Within DFT-PBEsol, hexagonal GaP (-2.25% biaxial strain in the (11-20) plane) is found to have an energy relative to the unstrained structure of 12.71 meV/atom and an average in-plane normal stress (+ tensile, − compressive) of -4.322 GPa.